Relaxed structures from a DFT study of NH3 adsorbed on Mo(321) precovered with 3.6 N(CH3)2 per nm²

They can include metastable forms and reference structures, such as a clean host or a free molecule. Learned potentials proposed many of the starting structures, and made any amorphous part.

A slab (C8H27Mo66N5), relaxed in rev-vdW-DF2 with the first 30 atoms held:
106
Lattice="9.9571 0 0 -1.9914 11.1768 0 0 0 25" pbc="T T F"
Mo 0 0 6
Mo 7.966 1.863 6
Mo 5.974 3.726 6
Mo 3.983 5.588 6
Mo 1.991 7.451 6
Mo 0 9.314 6
Mo 2.987 0.532 6.841
Mo 0.996 2.395 6.841
Mo 8.961 4.258 6.841
Mo 6.97 6.121 6.841
Mo 4.978 7.983 6.841
Mo 2.987 9.846 6.841
Mo 5.974 1.065 7.683
Mo 3.983 2.927 7.683
Mo 1.991 4.79 7.683
Mo 0 6.653 7.683
Mo 7.966 8.516 7.683
Mo 5.974 10.379 7.683
Mo 8.961 1.597 8.525
Mo 6.97 3.46 8.525
Mo 4.978 5.322 8.525
Mo 2.987 7.185 8.525
Mo 0.996 9.048 8.525
Mo -0.996 10.911 8.525
Mo 3.983 0.266 9.366
Mo 1.991 2.129 9.366
Mo 0 3.992 9.366
Mo 7.966 5.854 9.366
Mo 5.974 7.717 9.366
Mo 3.983 9.58 9.366
Mo 6.983 0.816 10.221
Mo 4.996 2.667 10.226
Mo 3.011 4.532 10.207
Mo 1.01 6.401 10.213
Mo -0.984 8.251 10.226
Mo 6.993 10.126 10.212
Mo 0.028 1.324 11.071
Mo 8 3.173 11.063
Mo 6.023 5.033 11.074
Mo 4.021 6.892 11.056
Mo 2.023 8.761 11.054
Mo 0.04 10.623 11.066
Mo 1.002 3.744 11.813
Mo 4.981 9.328 11.817
Mo 4.986 0.021 11.91
Mo 2.995 1.892 11.888
Mo -0.982 5.59 11.918
Mo 6.968 7.481 11.885
Mo 7.956 0.475 12.749
Mo 5.954 2.356 12.813
Mo 3.985 4.209 12.782
Mo 1.995 6.07 12.752
Mo -0.025 7.951 12.794
Mo 7.957 9.8 12.785
Mo 1.053 1.123 13.43
Mo 5.002 6.709 13.447
Mo 2.989 8.56 13.43
Mo 0.974 10.431 13.449
Mo 6.968 4.868 13.467
Mo 8.986 2.972 13.56
Mo 2.047 3.464 14.305
Mo 0.034 5.255 14.269
Mo 5.983 9.035 14.303
Mo 3.963 10.82 14.274
Mo 3.978 1.576 14.464
Mo 7.974 7.177 14.47
H 8.291 1.262 15.631
N 8.713 2.199 15.718
H 0.866 7.744 15.911
N 4.994 0.406 16.039
H 4.518 4.384 15.959
N -0.656 6.276 16.006
N 3.083 2.826 16.064
N 6.966 8.324 16.06
H -1.52 9.852 16.109
H 1.645 9.952 16.141
H -0.35 2.114 16.212
H 8.09 2.791 16.274
H 6.132 2.128 16.468
H 5.573 6.789 16.517
H 7.767 4.945 16.61
H 1.768 1.28 16.671
C 3.82 3.943 16.686
C 0.379 7.1 16.655
C 7.695 9.386 16.775
C 2.3 10.538 16.805
C 5.772 1.222 16.975
H 3.125 4.738 17.023
C 8.653 5.447 17.029
C 6.055 7.65 17.002
C 2.257 2.175 17.088
H 1.154 6.455 17.117
H 6.998 10.172 17.133
H 5.262 8.342 17.348
H 3.022 9.84 17.274
H 6.642 0.66 17.373
H -0.603 4.679 17.421
H 1.482 2.868 17.477
H -0.057 7.729 17.455
H 4.385 3.597 17.573
H 1.685 10.98 17.611
H 8.209 8.975 17.665
H 5.156 1.531 17.84
H 8.329 6.061 17.89
H 6.603 7.298 17.897
H 2.87 1.863 17.956

A slab (C8H27Mo66N5), relaxed in rev-vdW-DF2 with the first 30 atoms held:
106
Lattice="9.9571 0 0 -1.9914 11.1768 0 0 0 25" pbc="T T F"
Mo 0 0 6
Mo 7.966 1.863 6
Mo 5.974 3.726 6
Mo 3.983 5.588 6
Mo 1.991 7.451 6
Mo 0 9.314 6
Mo 2.987 0.532 6.841
Mo 0.996 2.395 6.841
Mo 8.961 4.258 6.841
Mo 6.97 6.121 6.841
Mo 4.978 7.983 6.841
Mo 2.987 9.846 6.841
Mo 5.974 1.065 7.683
Mo 3.983 2.927 7.683
Mo 1.991 4.79 7.683
Mo 0 6.653 7.683
Mo 7.966 8.516 7.683
Mo 5.974 10.379 7.683
Mo 8.961 1.597 8.525
Mo 6.97 3.46 8.525
Mo 4.978 5.322 8.525
Mo 2.987 7.185 8.525
Mo 0.996 9.048 8.525
Mo -0.996 10.911 8.525
Mo 3.983 0.266 9.366
Mo 1.991 2.129 9.366
Mo 0 3.992 9.366
Mo 7.966 5.854 9.366
Mo 5.974 7.717 9.366
Mo 3.983 9.58 9.366
Mo 6.991 0.808 10.217
Mo 4.999 2.675 10.217
Mo 3.014 4.532 10.209
Mo 1.01 6.398 10.213
Mo -0.985 8.248 10.229
Mo 6.983 10.12 10.228
Mo 0.03 1.321 11.074
Mo 7.999 3.169 11.059
Mo 6.028 5.044 11.078
Mo 4.029 6.899 11.059
Mo 2.019 8.755 11.051
Mo 0.027 10.617 11.056
Mo 4.976 0.015 11.84
Mo 1.011 3.737 11.823
Mo 3.011 1.877 11.895
Mo -0.978 5.584 11.916
Mo 6.97 7.492 11.912
Mo 4.97 9.336 11.87
Mo 7.956 0.46 12.77
Mo 5.972 2.353 12.774
Mo 3.993 4.237 12.767
Mo 2.002 6.071 12.755
Mo -0.038 7.948 12.8
Mo 7.941 9.798 12.801
Mo 1.016 1.107 13.429
Mo 2.972 8.544 13.417
Mo 0.971 10.433 13.437
Mo 8.977 2.961 13.539
Mo 6.978 4.868 13.468
Mo 5.016 6.732 13.472
Mo 3.984 1.545 14.302
Mo 2.046 3.459 14.306
Mo 0.063 5.245 14.269
Mo 3.922 10.894 14.285
Mo 8.023 7.187 14.468
Mo 5.888 8.993 14.459
H 8.76 1.265 15.673
N 8.505 2.259 15.677
H 7.488 2.326 15.808
H 3.162 8.08 15.758
H -1.377 10.008 15.792
N 3.148 2.625 16
H 4.577 4.191 16.011
N -0.613 6.219 16.027
H 0.744 7.842 16.003
N 4.435 9.778 16.041
N 7.218 8.404 16.058
H 9 2.735 16.437
H 1.763 1.087 16.46
C 3.431 8.824 16.537
H 7.923 4.759 16.614
C 8.027 9.508 16.602
C 4.006 3.58 16.724
C 0.419 7.041 16.68
H 6.058 6.792 16.806
H 7.497 0.246 16.866
H 1.305 6.426 16.943
H 2.512 9.349 16.862
C 2.398 1.822 16.978
C 8.816 5.265 17.009
H 7.393 10.253 17.118
C 6.605 7.673 17.174
C 4.744 10.689 17.152
H -0.371 4.505 17.271
H -1.205 9.13 17.346
H 4.716 3.04 17.384
H 3.398 4.253 17.363
H 3.815 8.238 17.396
H 5.828 0.061 17.475
H 3.087 1.271 17.649
H 1.757 2.467 17.615
H 0.034 7.486 17.619
H 5.903 8.312 17.734
H 7.378 7.344 17.888
H 8.544 5.765 17.957
H 5.124 10.14 18.037

A slab (C8H27Mo66N5), relaxed in rev-vdW-DF2 with the first 30 atoms held:
106
Lattice="9.9571 0 0 -1.9914 11.1768 0 0 0 25" pbc="T T F"
Mo 0 0 6
Mo 7.966 1.863 6
Mo 5.974 3.726 6
Mo 3.983 5.588 6
Mo 1.991 7.451 6
Mo 0 9.314 6
Mo 2.987 0.532 6.841
Mo 0.996 2.395 6.841
Mo 8.961 4.258 6.841
Mo 6.97 6.121 6.841
Mo 4.978 7.983 6.841
Mo 2.987 9.846 6.841
Mo 5.974 1.065 7.683
Mo 3.983 2.927 7.683
Mo 1.991 4.79 7.683
Mo 0 6.653 7.683
Mo 7.966 8.516 7.683
Mo 5.974 10.379 7.683
Mo 8.961 1.597 8.525
Mo 6.97 3.46 8.525
Mo 4.978 5.322 8.525
Mo 2.987 7.185 8.525
Mo 0.996 9.048 8.525
Mo -0.996 10.911 8.525
Mo 3.983 0.266 9.366
Mo 1.991 2.129 9.366
Mo 0 3.992 9.366
Mo 7.966 5.854 9.366
Mo 5.974 7.717 9.366
Mo 3.983 9.58 9.366
Mo 6.993 0.807 10.209
Mo 4.992 2.676 10.219
Mo 3 4.527 10.222
Mo 1.017 6.395 10.208
Mo -0.981 8.262 10.218
Mo 6.983 10.123 10.23
Mo 0.034 1.329 11.094
Mo 8.005 3.159 11.061
Mo 6.007 5.036 11.056
Mo 4.028 6.896 11.064
Mo 2.021 8.761 11.052
Mo 0.029 10.627 11.063
Mo 4.979 0.013 11.816
Mo -0.989 5.579 11.824
Mo 2.995 1.884 11.916
Mo 1.001 3.751 11.891
Mo 6.987 7.476 11.913
Mo 4.979 9.338 11.879
Mo 5.961 2.337 12.745
Mo 7.955 0.465 12.797
Mo 3.962 4.228 12.805
Mo 1.988 6.077 12.766
Mo -0.013 7.928 12.761
Mo 7.951 9.824 12.796
Mo 6.975 4.856 13.414
Mo 2.992 8.569 13.427
Mo 0.991 10.432 13.439
Mo 0.989 1.137 13.47
Mo 4.972 6.733 13.465
Mo 8.961 2.962 13.558
Mo 4.006 1.509 14.277
Mo 0.053 5.316 14.313
Mo 7.983 7.107 14.27
Mo 3.992 10.877 14.307
Mo 2.063 3.493 14.465
Mo 5.938 8.985 14.472
H 7.14 2.305 15.502
N 8.057 2.746 15.685
H 2.639 6.405 15.689
H -1.195 9.659 15.902
N 3.258 2.461 16.028
N 1.263 4.829 16.028
N 7.299 8.125 16.007
H 7.894 3.647 16.149
H 4.674 4.036 16.114
N 4.803 9.973 16.081
H 3.214 8.572 16.221
H 8.584 2.139 16.32
H 1.838 0.937 16.447
H 8.422 0.083 16.456
C 2.03 5.994 16.508
H 5.87 6.675 16.611
C 8.341 8.958 16.637
C 4.216 3.287 16.778
H 0.228 3.218 16.931
H 1.354 6.792 16.876
C 3.794 9.244 16.869
C 2.621 1.516 16.961
C 6.693 7.267 17.036
H -0.793 8.321 17.019
C 5.559 10.847 16.984
H 5.021 2.655 17.207
C 0.589 4.222 17.182
H 2.698 5.705 17.342
H 6.922 0.5 17.367
H 3.367 0.801 17.363
H 3.089 9.949 17.352
H -0.267 4.838 17.527
H 7.446 6.567 17.454
H 7.934 9.526 17.495
H 3.718 3.805 17.621
H 4.269 8.639 17.665
H 2.172 2.046 17.823
H 6.304 7.873 17.878
H 5.921 10.28 17.863
H 1.287 4.127 18.034
